r²SCAN+rVV10 run on W(110) bearing 8.0 terrace O per nm², etch step *WO2 + *O → WO3(g) (the W is an adatom, and takes O from the terrace), 1.13 nm² slab cell finished: Bader charge of the reacting O atom at the transition state = -1.13 e
r²SCAN-D4//ωB97X-D3(BJ) run on vapor-phase elimination of atomic Br from SiF2Br2 to give SiF2Br (remark: not checked against measurements) finished: ΔE_diss(0 K) = 4.01 eV
PBEsol on r²SCAN geometries run on cubic copper (Fm-3m), Ag substituting for Cu at the unstable stacking fault for 1/6[11-2] slip on (111) (remark: not checked against measurements) finished: segregation energy at the site closest to the fault plane (negative = bound) = -0.068 eV
RPBE + transition-state theory with r²SCAN vibrations run on TiSi (Pnma), Ti on Si's site paired with one Si vacancy (remark: the same calculation in r2SCAN missed its lab check on diffusion in compounds; a lower path may exist; uses lower magnetic states in which it wasn't relaxed) finished: base-10 logarithm of the a-axis defect diffusivity in cm²/s at 300 °C = -24.9
RPBE//rev-vdW-DF2 run on Ni(CH2CHCH2)Cp adsorbed on Al/Ni-terminated NiAl(110) precovered with 3.2 I per nm², slab cell with a surface area of 0.94 nm² (remark: the same calculation in rev-vdW-DF2 missed its lab check on clean surfaces) finished: formation energy (against Ni(CH2CHCH2)Cp(g)) = 0.34 eV, adsorption energy relative to that on the clean surface (positive = destabilized) = 0.16 eV
GGA-PBEsol run on Rh (Fm-3m), adsorbed atomic O on the (111) surface, unreconstructed, with the B step (close-packed, with a triangular microfacet), on the vicinal (332) surface with terraces 12.3 Å wide, one O per 8.0 Å of step, with O at the step, bonded to 1 Rh of the terrace, 1 Rh of the step's edge and 2 Rh of the step's foot finished: vertical distance above the unrelaxed step edge = -0.79 angstrom, lateral offset from the unrelaxed step edge toward the lower terrace = 1.70 angstrom, nearest O–Rh separation = 2.02 angstrom
HSE06 (partly with r²SCAN force constants) + T-matrix and Boltzmann transport run on zinc-blende indium monoarsenide (F-43m), P substitutional on In (P_In), charge state +2, free-carrier scattering neglected, defect concentration 1 × 10²⁰ cm⁻³ (remark: the same calculation in r2SCAN missed its lab check on dopants that give free carriers; the defect's scattering is probably a little low) finished: lattice thermal conductivity (LTC) at T = 200 K = 26.4 W/(m K), lattice thermal conductivity (LTC) at T = 400 K = 14.0 W/(m K), lattice thermal conductivity (LTC) at T = 600 K = 9.22 W/(m K)
rev-vdW-DF2//r²SCAN+rVV10 run on SiH2(NEt2)2 adsorbed on a free monolayer of MoS2, coverage 0.72 per nm², intact (remark: not checked against measurements) finished: ΔE_ads (negative means binding) = -0.68 eV